Simulation summary

Formula  Symmetry  System  Theory  Remark  Result
Ir  Fm-3m  O trapped at a vacancy, O next to 3 Ir, including the vacancy's formation, O taken from O2 gas  PBEsol on rescaled r²SCAN geometries  not checked against measurements  solution energy without ZPE correction 1.97 eV; solution energy E_sol with r²SCAN ZPE 2.02 eV
Si3N4 with an amorphous structure  -  one N2 molecule, at one cell's lowest site, centred 2.43 Å from the nearest atom of the undisturbed glass, closest contact N to Si 2.16 Å  PBE0-D3(BJ) on r²SCAN+rVV10 geometries  not checked against measurements; a learned potential made the glass; for the intact gas, which may also react with the glass  E(host + dissolved gas) − E(host) − E(free gas) 1.21 eV
CoAl  Pm-3m  carbon interstitial, most stable site, C next to 2 Co and 4 Al, C taken from CH4 with release of H2  RPBE on rescaled r²SCAN geometries  not checked against measurements; run without spin, though r2SCAN would give the crystal moments  solution energy without ZPE correction 4.75 eV; solution energy E_sol with r²SCAN ZPE 4.23 eV
a-SiOC (9 at.% C, H-free, Si42C10O64 supercell)  -  one CO2 molecule, at one cell's lowest site, centred 2.9 Å from the nearest atom of the undisturbed glass, closest contact C to O 2.90 Å  PBE0-D3(BJ) on r²SCAN+rVV10 geometries  not checked against measurements; the glass is a bond-switching model; for the intact gas, which may also react with the glass  E(host + dissolved gas) − E(host) − E(free gas) -0.50 eV
ZrN  Fm-3m  V_N–C complex, C next to 6 Zr, including the vacancy's formation, C taken from CH4 with release of H2, removed N referred to the pure element  r2SCAN  not checked against measurements  solution energy without ZPE correction 2.74 eV; E_sol (with ZPE) 2.18 eV
Cu atom inserted into amorphous Y2Si2O7  -  charge 0, mean over cells' lowest sites  HSE06 on r²SCAN geometries  not checked against measurements; a learned potential made the glass  dissolution energy with respect to a free Cu atom -0.29 eV
MoSi2  I4/mmm  molybdenum-site titanium, rich limits set by the pure elements or spontaneous vacancies, ignoring other compounds  PBEsol on r²SCAN geometries  not checked against measurements; may not be converged with the cell's size  heat of solution of bulk titanium at the Mo-rich limit 0.28 eV; heat of solution of bulk titanium at the Si-rich limit -1.53 eV
Nb2O5 with an amorphous structure  -  one Ne atom, at one cell's lowest site, centred 2.75 Å from the nearest atom of the undisturbed glass, closest contact Ne to O 2.81 Å  rev-vdW-DF2 on r²SCAN+rVV10 geometries  not checked against measurements; a learned potential made the glass  E(host + dissolved gas) − E(host) − E(free gas) -0.04 eV
amorphous SiO2 with one OH group to six Si, containing one interstitial Cu atom  -  charge +1, Fermi level at mid-gap, mean over cells' lowest sites  r²SCAN+rVV10 on r²SCAN geometries  not checked against measurements; the glass is a bond-switching model  insertion energy relative to bulk Cu 1.52 eV; dissolution energy with respect to a free Cu atom -2.61 eV
one excess Mo atom in amorphous Si-rich silicon nitride (SiN) hydrogenated to 13 at.% H  -  charge +3, Fermi level at mid-gap, mean over cells' lowest sites  HSE06 on r²SCAN geometries  not checked against measurements; the glass is a bond-switching model; charge or spin leaves the guest in some cells  dissolution energy with respect to a free Mo atom 0.00 eV
Al3O3N with an amorphous structure  -  one H2O molecule, at one cell's lowest site, centred 2.27 Å from the nearest atom of the undisturbed glass, closest contact H to O 1.58 Å  PBE0-D3(BJ) on r²SCAN+rVV10 geometries  not checked against measurements; a learned potential made the glass; for the intact gas, which may also react with the glass  E(host + dissolved gas) − E(host) − E(free gas) -0.64 eV
Au atom inserted into amorphous Ta4N5  -  relaxed from the largest voids, mean over sites  r2SCAN  not checked against measurements; a learned potential made the glass; the glass settled further at some sites  insertion energy relative to bulk Au 1.01 eV
NiAl  Pm-3m  chlorine interstitial, most stable site, Cl next to 2 Ni and 2 Al, Cl taken from Cl2 gas  r²SCAN+rVV10 on rescaled r²SCAN geometries  not checked against measurements; the small cell strains the interstitial, raising its energy  solution energy without ZPE correction 5.63 eV; solution energy E_sol with r²SCAN ZPE 5.68 eV
an extra Mo atom in amorphous Ru50Zr50  -  relaxed from the largest voids, mean over sites  r2SCAN  not checked against measurements; a learned potential made the glass  insertion energy relative to bulk Mo 1.05 eV
Ru atom inserted into amorphous HfSiO4  -  charge +3, Fermi level at mid-gap, mean over cells' lowest sites  PBEsol on r²SCAN geometries  not checked against measurements; a learned potential made the glass  insertion energy relative to bulk Ru 4.73 eV; dissolution energy with respect to a free Ru atom -3.04 eV
Mo2N  I4_1/amd  molybdenum-site gold, rich limits set by the pure elements or spontaneous vacancies, ignoring other compounds  PBEsol on r²SCAN geometries  not checked against measurements; the host's order may not be its lowest; the perfect host can distort, which makes this less sure; may not be converged with the cell's size  heat of solution of bulk gold at the Mo-rich limit 1.60 eV; heat of solution of bulk gold at the N-rich limit 1.30 eV
single Al impurity atom in fluorosilicate glass (FSG) (SiOF) with 7% F  -  charge +2, Fermi level at mid-gap, mean over cells' lowest sites  HSE06 on r²SCAN geometries  not checked against measurements; the glass is a bond-switching model  dissolution energy with respect to a free Al atom -0.64 eV
an extra In atom in organosilicate glass (SiCOH) with two methyl groups to three Si  -  charge +1, Fermi level at mid-gap, mean over cells' lowest sites  r²SCAN+rVV10 on r²SCAN geometries  not checked against measurements; the glass is a bond-switching model  insertion energy relative to bulk In 0.69 eV; dissolution energy with respect to a free In atom -1.96 eV
Al2SiO5 with an amorphous structure  -  one triplet O2 molecule, at one cell's lowest site, centred 2.72 Å from the nearest atom of the undisturbed glass, closest contact O to Al 2.67 Å  r²SCAN on r²SCAN+rVV10 geometries  not checked against measurements; a learned potential made the glass; the search can miss sites where the gas takes an electron or reacts  E(host + dissolved gas) − E(host) − E(free gas) -0.05 eV
extra Tl atom in OSG (SiCOH) in which one quarter of the bridges are CH2  -  charge 0, mean over cells' lowest sites  DD-PBE0 on r²SCAN geometries  not checked against measurements; the glass is a bond-switching model  dissolution energy with respect to a free Tl atom -0.12 eV
SiO2 with an amorphous structure  -  one H2 molecule, at one cell's lowest site, centred 3.06 Å from the nearest atom of the undisturbed glass, closest contact H to O 2.78 Å  r²SCAN+rVV10  not checked against measurements; a learned potential made the glass  E(host + dissolved gas) − E(host) − E(free gas) -0.14 eV; zero-point energy correction to the solution energy 0.05 eV
MoC  P-6m2  carbon-site cobalt  PBEsol on r²SCAN geometries  not checked against measurements  heat of solution of cobalt (references: bulk Co, diamond-phase carbon) 4.92 eV
amorphous SiO2 with one OH group to six Si, containing one interstitial Mo atom  -  charge 0, mean over cells' lowest sites  HSE06 on r²SCAN geometries  not checked against measurements; the glass is a bond-switching model  dissolution energy with respect to a free Mo atom -2.45 eV
WC  P-6m2  V_C–O complex, O next to 6 W and 8 C, including the vacancy's formation, O taken from O2 gas, removed C referred to the pure element  PBEsol on rescaled r²SCAN geometries  not checked against measurements  solution energy without ZPE correction -1.92 eV; solution energy E_sol with r²SCAN ZPE -1.89 eV